Simulation summary

We ran r2SCAN+D3(BJ) on Ag<sub>2</sub>Ga<sub>2</sub>S<sub>3</sub>Se (R3m) and found that its formation energy is -0.19 eV/atom.

When ZrTiC2 (P-3m1) is calculated with DFT-PBEsol, the formation energy is -0.78 eV/atom.

We ran SevenNet-l3i5 (machine-learned potential) on Ti<sub>4</sub>Cr (I4/m) and found that its formation energy is -0.03 eV/atom.

When Ta<sub>2</sub>MnFeRu<sub>4</sub> (I4/mmm) is calculated with DFT (LDA) (remark: doubtful: it includes the strain energy of another functional's geometry), the formation energy is -0.07 eV/atom.

We ran MACE-MPA-0 (machine-learned potential) on HfGeO<sub>4</sub> (Cmmm) and found that its formation energy is -2.68 eV/atom.

When Ti<sub>3</sub>C<sub>2</sub>P (P6<sub>3</sub>/mmc) is calculated with DFT-PBEsol, the formation energy is -1.06 eV/atom.

When HfZrCGe (P-6m2) is calculated with r2SCAN+SOC, the formation energy is -0.93 eV/atom.

When ZrGe (Fm-3m) is calculated with DFT-r2SCAN, the formation energy is -0.86 eV/atom.

When CaYS<sub>2</sub> (P4/mmm) is calculated with PET-OMAD-S (machine-learned potential), the formation energy is -2.17 eV/atom.

When Ti<sub>5</sub>Ru<sub>4</sub>Al (P4/mmm) is calculated with DFT-PBEsol, the formation energy is -0.66 eV/atom.

We ran PET-OMAD-S (machine-learned potential) on GePb<sub>3</sub>SiC<sub>4</sub>Sn (P1) and found that its formation energy is 0.94 eV/atom.

We ran WC on La2Co3Ni (R-3m) (remark: doubtful: it includes the strain energy of another functional's geometry) and found that its formation energy is -0.13 eV/atom.

When V<sub>6</sub>SnSb (Pm-3) is calculated with SOGGA11, the formation energy is -0.23 eV/atom.

We ran DFT (LDA) on Zr<sub>3</sub>Cu<sub>4</sub>Ga<sub>2</sub> (P-62m) and found that its formation energy is -0.42 eV/atom.

We ran WC on K3NaW2O8 (P-3m1) (remark: doubtful: it includes the strain energy of another functional's geometry) and found that its formation energy is -2.16 eV/atom.

We ran WC on RbMgAuSe<sub>2</sub> (Cmme) and found that its formation energy is -0.93 eV/atom.